Simulation summary

Q: What does PBEsol+SOC give for USn (R-3m) (+2.4% uniaxial strain along [0001], other dimensions held)?
A: The total magnetic moment per atom is 0.93 μB/atom.

Task: estimate the vdW-DF result for perovskite YCrO3 (-0.8% uniaxial strain parallel to [100]) (remark: not the ground state).
Answer: total magnetic moment per atom 0.60 μB/atom